Computed values

Q: What does r2SCAN+rVV10 give for the etch step (*O)3SiH + HF(g) + NH3(g) → (*O)3SiF + H2(g) + NH3(g) (HF replacing H, with NH3 as the proton's relay) on α-cristobalite SiO2(101) with 4.9 Si-H per nm² (computational cell spanning 1.63 nm² in the surface plane) (remark: the saddle covers only a later part of the step)?
A: The zero-point energy term ΔZPE in the reaction barrier from the adsorbed state is 0.05 eV and the ZPE correction to E_TS (referenced to the separated reactants) is 0.19 eV.

Q: What does r2SCAN+rVV10 give for the reaction SiCl4(g) → SiCl3* + Cl* (dissociative adsorption) at the two atoms of one dimer (bare Si and bare Si) on otherwise Cl-terminated Si(001)-(2×1) (calculated in a cell of 2.36 square nanometers)?
A: The vibrational zero-point contribution to the energy barrier from the adsorbed state is 0.00 eV, the ΔZPE‡ relative to the separated reactants is 0.01 eV, the ZPE correction to the pre-reaction adsorption energy is 0.01 eV and the zero-point correction to the reaction energy (from the separated reactants to the product) is 0.04 eV.

Q: What does r2SCAN+rVV10 give for the etch step (*Ge)2(*SiH)Ge(OH) + H2O(g) → (*Ge)2Ge(OH)2 + *SiH2 (H2O breaking the Ge-Si dimer bond) on Si0.5Ge0.5(100)-(2×1), with one H on each dimer atom (1.22 nm² cell) (remark: one random arrangement of the alloy)?
A: The difference in zero-point energy between the transition state and the adsorbed state (TS minus adsorbed) is -0.03 eV, the ZPE(TS) − ZPE(separated reactants) is 0.05 eV, the ZPE correction to the adsorption energy before reaction is 0.08 eV and the ΔZPE of reaction (separated reactants → product) is 0.00 eV.

Task: estimate the r2SCAN+rVV10 result for the etch step (*Ge)2(*GeH)GeH + H2O(g) + NH3(g) → (*Ge)2(*GeH)Ge(OH) + H2(g) + NH3(g) (H2O replacing H, with NH3 as the proton's relay) on H-terminated Ge(100)-(2×1) (one H per dimer atom) (computational cell spanning 1.28 nm² in the surface plane).
Answer: zero-point energy term ΔZPE in the reaction barrier from the adsorbed state -0.06 eV, ZPE correction to E_TS (referenced to the separated reactants) 0.06 eV, zero-point energy correction to the co-adsorption energy of the two reactant molecules 0.12 eV and ΔZPE of reaction (isolated reactants to isolated products) -0.15 eV

Q: What does r2SCAN+rVV10 give for the reaction N-H* + MoF6 → N-MoF5* + HF (first ligand exchange) on beta-Si3N4 (0001) surface, 6.0 NH2/nm² + 6.0 NH/nm² (cell cross-section 1.50 nm² parallel to the surface)?
A: The ZPE shift of the forward reaction barrier, from the adsorbed state is -0.15 eV, the zero-point correction to E_TS, with the separated reactants as the zero of energy is -0.10 eV and the ZPE correction to the adsorption energy of the unreacted adsorbed state is 0.05 eV.

Q: What does r2SCAN+rVV10 give for the reaction C (second layer) + Si (top layer) → C (top layer) + Si (second layer) (direct exchange between the top two layers; the two bonded atoms swap places directly, with no adatom or vacancy to help) on clean Si(001)-2×1 with −1.5% in-plane biaxial strain (cell cross-section 2.29 nm² parallel to the surface) (remark: a bare dimer is flat rather than buckled in some state)?
A: The zero-point energy correction to the activation energy is -0.02 eV and the zero-point vibrational energy (ZPVE) correction to the reaction energy is 0.04 eV.